Calculated properties

According to PBEsol, TaNb$_{3}$AsBi$_{3}$ in Pmm2, no. 25 has a density of states within about 0.2 eV of the Fermi level of 0.279 states/eV per atom.
According to OFR2, Pt$_{2}$Ta in Cmcm, no. 63 (-1.5% uniaxial strain parallel to [100]) has a density of states within about 0.2 eV of the Fermi level of 0.382 states/eV per atom, an energy relative to the unstrained cell of 4.432 meV/atom and a uniaxial stress, positive in tension of -6.125 GPa.
At the revTPSS level, In$_{3}$Pd$_{2}$ in P$\bar{3}$m1, no. 164 (+1% uniaxial strain parallel to [11$\bar{2}$0]) shows a density of states within about 0.2 eV of the Fermi level of 0.303 states/eV per atom.
According to SCAN, CuPdMgGe in F$\bar{4}$3m, no. 216 has a density of states within about 0.2 eV of the Fermi level of 0.268 states/eV per atom and a mean Fermi velocity of 9.611 10⁵ m/s.